DFT results

Calculations on SrB₂F₈ in P-3m1 with DD-r2SCANH yield a calculated band gap of 14.35 eV.